First-principles data

1. interfacial N dangling bond backed by two Al and one Ga, with F added, in SiO2 on the polar faces of Al0.25Ga0.75N, depth 1.0 Å in the Al0.25Ga0.75N, N-polar (000-1) face against SiO2, interface 2: DFT-r2SCAN (remark: one site in one model; shallow levels aren't counted; a lower structure may be missing; the passivant doesn't stay bonded at the defect; the defect moves or rebonds away from this site) charge state with minimum formation energy at the Al0.25Ga0.75N VBM 0.00 e, lowest-energy charge state with the Fermi level at the Al0.25Ga0.75N CBM -2 e
2. two-Si-coordinated N dangling bond with extra F near the interface of Si3N4 and the polar faces of Al0.25Ga0.75N, a-Si3N4, 3.3 Å from interface 1 on metal-polar Al0.25Ga0.75N(0001): DFT-r2SCAN (remark: one site in one model; shallow levels aren't counted; a lower structure may be missing; the passivant doesn't stay bonded at the defect; the defect moves or rebonds away from this site; a nearby site is lower; a lower state of another sort isn't counted) charge state with minimum formation energy at the Al0.25Ga0.75N VBM 0.00 e, lowest-energy charge state with the Fermi level at the Al0.25Ga0.75N CBM -2 e